Computed values

We ran PBE0 on the titanium vanadium oxide TiV2O4 [Fd-3m] and found that its computed Eg is 3.0 eV.
We ran DFT (r2SCAN) on magnesium acetylide [P4_2/mnm] and found that its computed Eg is 2.9 eV.
We ran hybrid DFT (HSE06) on MgAl2GeN4 [I-42m] and found that its computed Eg is 4.7 eV.
When the copper indium oxide Cu3InO6 [Cmmm] is calculated with r2SCAN+U, the volume is 10 Å³/atom.
When the zinc ruthenium oxide ZnRuO4 [P2/c] is calculated with DFT (r2SCAN), the shear modulus is 62 GPa and the E-modulus is 164 GPa.
We ran the RPA on formation and cohesion (on r2SCAN's orbitals) on Cu3AsO4 [I-42m] and found that its atomisation energy per atom within the random phase approximation (RPA) is 3.63 eV/atom.
When Tl-1212 TlSr2YCu2O7 is calculated with DFT (r2SCAN), the highest magnetic moment on any atom is 0.49 Bohr magnetons, the magnetization is 0.00 T and the magnetic energy difference ΔE = E_other − EFM (lowest-energy other order) is -60 meV per magnetic atom.
We ran DFT (r2SCAN) on trirutile magnesium antimonate and found that its compression modulus is 187 GPa.